| Crystal | Space group | Case | Functional | Remark | Result |
|---|---|---|---|---|---|
| Pb2ZrTiO6 (lead zirconium titanium oxide) | R3m | substitutional Si on the O site (SiO), 9b site, 1 Ti and 1 Zr neighbors at an average distance of 2.05 Å | r²SCAN with HSE06 band edges | - | zero-phonon energy for hole capture at a centre of charge +2 2.56 eV; Franck–Condon relaxation energy on hole trapping by the +2 charge state 0.84 eV; avg. phonon energy (h⁺ capture at q = +2) 46 meV; classical hole capture barrier (q = +2) 0.89 eV; emission FWHM at 300 K for hole capture in charge state +2 0.55 eV |
| Σ17 (223) symmetric grain boundary with tilt axis [1-10] in fcc-Rh | - | - | PBEsol | the same calculation in r2SCAN missed its lab check | grain-boundary energy, γ_GB 1.287 J/m^2 |
| one magnesium atom incorporated on the aluminum sublattice of CoAl at 4.1 Å below the Al/Co-terminated (110) face | - | - | BEEF-vdW on rescaled rev-vdW-DF2 geometries | the same calculation in rev-vdW-DF2 missed its lab check on pure metals | energy to replace one aluminum atom with magnesium using the elemental solids as reservoirs 1.47 eV |
| hydroxylated monoclinic ZrO2 (-111) facet with 4.5 μ-OH groups per nm² | - | surface O atom (bonded to 2 Zr, and to Hf of the adsorbate; 0.3 Å below the adsorbate-free surface's top heavy atom) beside the adsorbed product of the step O-H* + HfCl4 → O-HfCl3* + HCl, 0.75 nm⁻² coverage | r²SCAN on r²SCAN+rVV10 geometries | the product may have lower forms | Bader effective charge of oxygen in the ground state -1.28 e; Bader charge of O with the core hole (hole charge included) -0.79 e |
| charge-compensated Mg-doped tetragonal Hf0.5Zr0.5O2 (P42/nmc) with Mg on 3.12% of cation sites and vacancies on 1.56% of O sites | - | lattice-matched to the polar phase's (111) plane under +3% biaxial strain, own minimum-energy orientation, cation disorder from a single Zr16Hf15MgO63 SQS | r²SCAN+rVV10 | the tetragonal cell is distorted, and is tetragonal only on average | effective number of nearest neighbors of O 3.3; mean bond length around O 2.136 Å |
| the reaction MoH(Cp)* → MoH* + (Cp)* on Mo(321) | - | - | optB88-vdW//rev-vdW-DF2 | this method puts whole depositions too far uphill | surface reaction energy ΔE, each adsorbate in its own cell -0.32 eV |
| gaseous HfCl4(NMe3) | - | name: tetrachloro(trimethylamine)hafnium | ωB97M-V//ωB97X-D3(BJ) | - | Hf 5d AO contribution to the excess-electron MO (optimized anion) 65 %; Cl 3p AO contribution to the excess-electron MO (optimized anion) 11 %; Hf 6s AO contribution to the excess-electron MO (optimized anion) 10 %; proportion of the added electron's orbital lying outside the occupied shells of the free atoms at the optimized anion geometry 13 %; rms radius of the added electron's orbital at the anion equilibrium geometry 1.8 Å |
| C-substituted Nb(110) (one host atom replaced in the top layer) | - | relaxed C position: off-site | rev-vdW-DF2 | this method missed its lab check on pure metals | substitution energy of C for Nb (C referenced to gas-phase CH4 minus 2 H2, Nb to solid Nb) 1.45 eV; segregation energy relative to the equivalent site 4.6 Å below the surface (negative if this site is favored) -1.50 eV |
| amorphous SiO2 with a methylated surface, used as a model of SiOCH, having 2.8 Si-CH3 and 1.4 OH per square nanometer | - | reaction O-H* + Ru(EtCp)2 → O-Ru(EtCp)* + EtCpH (Ru(EtCp)2 = bis(ethylcyclopentadienyl)ruthenium) at a full inhibitor layer of (dimethylamino)dimethyl(octyl)silane (bound by SiMe2(nOct)(NMe2) + H* → SiC10H23* + C2H7N; 0.7 per nm²), slab cell with a surface area of 1.45 nm² | rev-vdW-DF2//r²SCAN+rVV10 | not checked against measurements; one patch of a glass that a learned potential made; the slab may have a lower form | ΔE‡ relative to the separated reactants 1.70 eV; activation barrier relative to the adsorbed state 2.32 eV; E_TS(inhibited) − E_TS(uninhibited), each at its best site 0.50 eV; reaction energy before product desorption, relative to the separated reactants 0.89 eV; net reaction energy with reactants and products at infinite separation 2.57 eV |
| the gas-phase reaction MoO2F2 → MoO2F + F | - | - | a collision-limit estimate on CCSD(T)//PBE0-D3(BJ) | not checked against measurements | maximum possible log10 k∞ at 200 °C, k∞ in s⁻¹ -41.4; maximum possible log10 k∞ at 300 °C, k∞ in s⁻¹ -31.1; maximum possible log10 k∞ at 400 °C, k∞ in s⁻¹ -23.9 |
| gas-phase dissociative electron attachment e⁻ + Hf(CH2Ph)Cl3 → HfCl3⁻ + CH2Ph | - | - | r²SCAN-D4//ωB97X-D3(BJ) | not checked against measurements | minimum energy thermochemically required for the reaction at 0 K 1.69 eV |
| wurtzite GaN | P63mc | interstitial Mo, net spin 3 μB at charge +3 and 2 μB at charge +2 | HISS | this method missed its lab check | triple donor level (3+/2+) above E_v 1.96 eV; triple donor level (3+/2+) below E_c 2.09 eV |
| charge-compensated Sc-doped tetragonal HfO2 (P42/nmc) with Sc on 18.8% of cation sites and vacancies on 4.69% of O sites | - | fully relaxed Hf26Sc6O61 supercell, one special quasi-random structure | r²SCAN+rVV10 | not checked against measurements; the tetragonal cell is distorted, and is tetragonal only on average; nearer to cubic than to tetragonal | computed band-gap energy (counting any defect levels) 4.7 eV |
| (102)[010] symmetric tilt grain boundary in C11b WSi2 | - | - | r2SCAN | not checked against measurements; a lower structure may exist | grain-boundary energy γ_GB 1.955 J/m^2; areal excess volume 0.40 Å |
| a-InZnO (In:Zn = 1:2) | - | interstitial H (charge 0; as H on metal; nearest metals Zn at 2.2 Å, In at 2.5 Å, In at 2.6 Å, In at 2.9 Å and Zn at 3.0 Å) | HSE06 on r²SCAN geometries | not checked against measurements; a learned potential made the glass; the structure isn't a minimum in HSE06; this form is never the stable one in HSE06 | overall ESR hyperfine broadening from In, Ga and H nuclei (standard deviation σ) 25.9 mT; overall ESR hyperfine broadening from In, Ga and H nuclei (standard deviation σ, single dominant nucleus excluded) 14.3 mT; PR_spin (fraction of cell, ≈160 atoms) 0.024 |
| product complex of the gas-phase ligand exchange Al(N(CH3)2)3 + BH3 → AlH(N(CH3)2)2 + BH2N(CH3)2 | - | total electron spin 0 | ωB97X-D3(BJ) | - | r_B–N (bond formed during the reaction) 1.61 Å; Mayer bond index of the B-N bond that the reaction creates 0.72 |
| diamond cubic Si | Fd-3m | Re at a substitutional site (ReSi), most stable configuration of each charge state | HSE06 | - | V_rel (q = 0) 1.9 Å3; minimum dE_f/dε over defect orientations for biaxial tensile strain in the (001) plane, charge state 0 -23 meV/%; upper bound over defect orientations of the formation energy change per unit tensile biaxial strain in the (001) plane, defect charge 0 2 meV/%; lowest slope of formation energy vs. tensile strain among defect orientations, uniaxial stress along [110], charge 0 -11 meV/%; maximum ∂E_form/∂ε over orientations, uniaxial tension along [110] with lateral relaxation, charge state 0 1 meV/% |
| the reaction Ti(NH2)CpCl* → Ti(NH2)(Cp)* + Cl* on N/Ti-terminated TiN(100) | - | - | RPBE//rev-vdW-DF2 | this method puts whole depositions too far uphill | surface reaction energy ΔE, each adsorbate in its own cell 0.53 eV |
| dissociative electron ionisation of an isolated SOF2 molecule giving neutral SOF, F⁺ and 2 outgoing electrons | - | - | ωB97M-V//ωB97X-D3(BJ) | not checked against measurements | minimum energy thermochemically required for the reaction at 0 K 21.44 eV |
| SiH(ads) layer on ZrSi2(021) (Si-term., c < a < b) | - | lateral cell area: 0.92 nm² | rev-vdW-DF2 | not checked against measurements; the surface itself rearranges | adlayer formation energy per adsorbate at 13.1/nm², with gaseous SiH4 and H2 as reference states -0.27 eV; adlayer formation energy per adsorbate at 14.2/nm², with gaseous SiH4 and H2 as reference states -0.15 eV |
| Al0.25Ga0.75N/GaN(0001) with the Al0.25Ga0.75N coherently strained to the substrate | - | Al atom (bonded to 1 H at 1.76 Å and 4 N at 1.93 to 2.00 Å; bonded to the added H; 0.9 Å into the Al0.25Ga0.75N from the interface at the N face (000-1) of GaN) at interstitial H (charge -1; 0.3 Å into the Al0.25Ga0.75N from the interface at the N face (000-1) of GaN) in a stack | r²SCAN ΔSCF on HSE06 geometries | atoms' shifts narrowly missed their lab check; one small model of the interface; the alloy is an ordered stand-in; the frozen core made Al's shifts 12% off in test molecules | ΔBE (Al 2p, same atom, with defect minus without) -0.61 eV |
| the reaction CH3CH* → CH3C* + H* on Al/Ir-terminated IrAl(110) | - | - | harmonic transition-state theory on r²SCAN+rVV10//rev-vdW-DF2 | the same calculation in rev-vdW-DF2 missed its lab check on barriers | log10 of the rate constant of the forward reaction in s⁻¹ at 200 °C 7.7; log10 of the rate constant of the forward reaction in s⁻¹ at 300 °C 8.7; log10 of the rate constant of the forward reaction in s⁻¹ at 400 °C 9.4; log10(k_rev/s⁻¹) at 300 °C, per site at unit coverages 1.2 |
| AlB2-type TaB2 | - | - | PBEsol + Boltzmann transport | the same calculation in r2SCAN missed its lab check | ρ_a(373 K), phonon-limited 12.6 μΩ·cm; phonon-limited electrical resistivity along c at 373 K 12.2 μΩ·cm; ρ_ph,avg at 373 K (average over directions) 12.5 μΩ·cm |
| β-Si3N4 | - | substitutional Mn on the Si site (MnSi), total magnetic moment 2 μB for q = +1 and 3 μB for q = 0 | r²SCAN + one-dimensional multiphonon theory with HSE06 coupling | from an extrapolated curve; such values missed their lab check badly, and real capture can be far faster | direct NMP hole capture cross section, 300 K, charge state 0 4.1e-15 cm² |